* MgPbSe<sub>2</sub> (space group C2/m, No. 12): HSE12s computed max. energy gap near E<sub>F</sub> 1.174 eV, computed gap between the highest occupied and lowest unoccupied levels 1.174 eV
* HfTa<sub>2</sub>Sn (space group P2<sub>1</sub>/m, No. 11): PBEsol near-Fermi-level density of states (DOS, window half-width ≈ 0.4 eV) 0.778 states/eV per atom
* Ti<sub>3</sub>Hf<sub>2</sub>C<sub>2</sub>N<sub>3</sub> (space group R-3m, No. 166), neutral vacancy on the C sublattice, 40-atom supercell, elemental reference states: r2SCAN+SOC (remark: doubtful: it includes the strain energy of another functional's geometry) formation enthalpy 1.7 eV
* MgZn2S3 (space group Imm2), (010) surface, 17.4 Å film: WC E<sub>vac</sub> − E<sub>VBM</sub> 6.4 eV
* BaCrS<sub>2</sub> (100) surface (space group P4/nmm, No. 129), 9.1 Å thick: PBEsol surface formation energy 0.7 J m-2
* ZrAuZn<sub>2</sub> (110) surface (space group Fm-3m, No. 225), 6.7 Å thick: TM (remark: doubtful: it includes the strain energy of another functional's geometry) surface formation energy 1.6 J m-2
* SrY<sub>2</sub>Sn<sub>9</sub> (space group P4/mmm, No. 123), In-on-Sn substitution (site 1 of 4), 1-in-18 replacement: r²SCAN average nearest-neighbor distance at the 12-coordinate dopant site 3.397 angstrom, relative change in volume per atom -0.190 %
* Ca<sub>2</sub>SnO<sub>4</sub> (space group Imma, No. 74), vanadium-on-Sn substitution, 1-in-4 replacement: TASK net spin magnetization integrated over the cell 1 μ_B, largest on-site spin moment 1.127 μ_B
* LaYGeSe (space group R3m), (11-20) surface, 4.2 Å film: HSE06 (remark: doubtful: it includes the strain energy of another functional's geometry) surface formation energy 1.0 J m-2
* Zr<sub>2</sub>IrZn (100) surface (space group P2<sub>1</sub>/m, No. 11), 10.1 Å thick: PET-OMat-S (machine-learned potential) surface formation energy 1.4 J m-2
* TaSn<sub>3</sub>SSe<sub>7</sub> (space group Pm, No. 6), neutral vacancy on the Se sublattice (site 3 of 7), 24-atom supercell, elemental reference states: r2SCAN+D3(BJ) formation enthalpy 1.8 eV
* CsKNaP (10-10) surface (space group P-3m1, No. 164), 9.0 Å thick: r2SCAN+D3(BJ) E<sub>vac</sub> − E<sub>VBM</sub> 1.8 eV
* InCu3Ga4O8 (space group Pmm2): r2SCAN+D3(BJ) computed gap between the highest occupied and lowest unoccupied levels 0.000 eV
* YAgZrS<sub>4</sub> (space group Imma, No. 74): HSE06 median optical transition energy 6.018 eV
* Ti2VGe2 (space group P4/mbm): SevenNet-0 (machine-learned potential) average volume per atom 16 Å3/atom
* IrCo8 (space group I4/mmm): r²SCAN average volume per atom 11 Å3/atom
* CaMgSn<sub>2</sub>P<sub>4</sub>O<sub>16</sub> (space group C2/m, No. 12): r2SCAN+rVV10 electron band mass 0.59 m₀
* fcc Zr (110) surface, 14.2 Å thick: LDA near-Fermi-level density of states (DOS, window half-width ≈ 0.2 eV) 1.603 states/eV per atom
* Y2Sc3InN6 (space group Pmm2), neutral Sc interstitial, 24-atom cell, from the pure elements: SevenNet-0 (machine-learned potential) formation enthalpy 3.4 eV
* CrIr3 (space group Pm-3m), Pt substituting for Cr, 25% Pt: LDA near-Fermi-level density of states (DOS, window half-width ≈ 0.4 eV) 0.938 states/eV per atom, spin polarization P close to the Fermi level 10.38 %, net spin magnetization integrated over the cell 2.288 μ_B, largest on-site spin moment 1.074 μ_B
* MgCd2Cl6 (space group C2/m), sheet, 1 layer: HSEsol E<sub>vac</sub> − E<sub>VBM</sub> 8.9 eV
* YSc<sub>4</sub>AlN<sub>6</sub> (space group Pm, No. 6), neutral vacancy on the N sublattice (next to 6 Sc), 24-atom supercell, elemental reference states: r²SCAN formation enthalpy 4.3 eV
* Y<sub>4</sub>CoPd (001) surface (space group C2/c, No. 15), 5.1 Å thick: PBEsol surface formation energy 1.0 J m-2
* TiPtSTe<sub>3</sub> (space group P3m1, No. 156), neutral vacancy on the Te sublattice (site 2 of 3), 24-atom supercell, elemental reference states: PET-OMat-S (machine-learned potential) (remark: doubtful: it includes the strain energy of another functional's geometry) formation enthalpy 1.3 eV
* YB<sub>4</sub> (space group P4/mbm, No. 127), Br-on-B substitution (site 2 of 3), 6.25% Br doping: r²SCAN near-Fermi-level density of states (DOS, window half-width ≈ 0.4 eV) 0.207 states/eV per atom
* BaAl<sub>2</sub>Se<sub>2</sub>Te<sub>2</sub> (space group Cccm, No. 66): r²SCAN lattice constant a 6.517 angstrom, b lattice parameter 11.89 angstrom, c-axis lattice parameter 11.92 angstrom
* WZnAl2 (space group I-4m2): PET-MAD-S 1.6 (machine-learned potential) VRH shear modulus G 102.2 GPa, Hill-averaged Young's modulus 252.2 GPa, elastic constant C<sub>11</sub> 272.6 GPa, elastic constant C<sub>12</sub> 141.7 GPa, elastic constant C<sub>13</sub> 83.36 GPa, elastic constant C<sub>33</sub> 266.0 GPa
* BaBiO<sub>3</sub> (space group P-1, No. 2), Sb-on-Bi substitution (site 2 of 2), 1-in-6 replacement: PET-OMAD-S (machine-learned potential) substitution energy E<sub>sub</sub> -2.0 eV
* IrRh<sub>4</sub>Al<sub>5</sub> (space group P4/mmm, No. 123): HSE06 computed band gap 0.0 eV
* PuRh<sub>3</sub> (111) surface (space group Pm-3m, No. 221), 9.1 Å thick: PET-OMat-S (machine-learned potential) surface formation energy 1.9 J m-2
* IrSbTe (space group Pca2<sub>1</sub>, No. 29): PBEsol average volume per atom 22 Å3/atom
* MgCd2ZnTe4 (space group Pm), Al substituting for Zn, 1 in 4: r²SCAN (remark: doubtful) net spin magnetization integrated over the cell 0.167 μ_B, largest on-site spin moment 0.049 μ_B